Computed values

## CaO6SrZr2 in P4/mmm
GGA-PBEsol results
remark: doubtful
directionally averaged hole effective mass (harmonic mean): 1.248 m_0

## B6As5N in P31m
HSE06@PBE results
theoretical smallest direct gap: 2.250 eV

## As3GaIn3P in Amm2
r2SCAN+D3(BJ)-ATM results
mean atomic volume: 26.0 Å³/atom

## Li2SnTe6W in R3
PET-OMat-S (machine-learned potential) results
second-order elastic constant C44: 3.46 GPa
ν_H: 0.348
aggregate compressional wave velocity V_P: 1.874 km/s
transverse acoustic velocity v_T in polycrystalline form: 0.904 km/s
Debye temperature Θ_D from the average sound velocity: 95.52 K